Simulation summary

As measured, LiGaS2 (Pna21) has a band gap of 4.15 eV. According to G₀W₀@r2SCAN, LiGaS2 [Pna21] (gap: G0W0, wavelength: 589, thickness: 500) has a theoretical G0W0 band gap to which the spectrum is shifted of 4.95 eV.

At the HSE06 level, mercury platinum iodide (HgPt2I6) [C2/m] shows a theoretical band gap of 1.81 eV.